Computed values

| Formula | System | Theory | Remark | Lower limit of log10 of the uptake rate on H-covered Co over that on SiO2 (150 °C) | Lower limit of log10 of the uptake rate on H-covered Co over that on SiO2 (250 °C) | Upper limit of log10 of the uptake rate on H-covered Co over that on SiO2 (150 °C) | Upper limit of log10 of the uptake rate on H-covered Co over that on SiO2 (250 °C) |
|---|---|---|---|---|---|---|---|
| Co(0001), with a full layer of H in fcc hollows versus amorphous SiO2 with 4.1 OH per nm² | initial uptake of HfCl4 after the inhibitor (dimethylamino)trimethylsilane (100 Pa; a full layer wherever it stays), precursor at 10 Pa | transition-state theory on rev-vdW-DF2//r²SCAN+rVV10 (no better than guessing on published processes) | this method missed its lab check on sticking probabilities; first steps on ideal surfaces, not a film's selectivity; one patch of a glass that a learned potential made; the limits are for a further step that takes 1 s or no time; the slab has a lower form; this approach missed its lab check on selectivity; uptake on H-covered Co may be too high; uptake on SiO2 may be too high | -7.1 | -8.0 | 4.9 | 4.0 |